DFT results

HSE06 ΔSCF predicts that a Si atom (bonded to 3 O at 1.67 to 1.74 Å and 1 Hf at 2.82 Å; 1.3 Å from the defect's centre; 0.7 Å into the amorphous SiO2 from the interface) at an O vacancy (charge 0; 0.6 Å into the amorphous SiO2 from the interface) in a stack of monoclinic-phase (001) HfO2 on top of a-SiO2 (remark: atoms' shifts narrowly missed their lab check; one small model of the interface; the frozen core made Si's shifts 12% too large in test molecules) has a Si 2p core-level shift with respect to the mean binding energy in the interior of a-SiO2 without the defect of -2.23 eV.

HSE06 ΔSCF predicts that a Si atom (bonded to 3 Si at 2.35 to 2.41 Å; 2.2 Å from the defect's centre; 7.3 Å into the Si0.75Ge0.25 from the Si0.75Ge0.25/SiO2 interface at the channel's lower face) at a Si vacancy (charge -1; spin moment 1 μB; 7.3 Å into the Si0.75Ge0.25 from the Si0.75Ge0.25/SiO2 interface at the channel's upper face) in a stack of HfO2/SiO2/Si0.75Ge0.25(001) (channel strained to Si) (remark: atoms' shifts narrowly missed their lab check; one small model of the interface; the alloy is an ordered stand-in; the mean of any spin-split line; includes a move of the unpaired electrons, which photoemission may not show; the frozen core made Si's shifts 12% too large in test molecules) has a Si 2p core-level shift (CLS) from the mean binding energy inside the Si0.75Ge0.25 in the absence of the defect of -0.85 eV.